First-principles data

Within r2SCAN+rVV10, thallium monofluoride (P4/nmm) is found to have an electron effective mass m* of 0.36 m_e.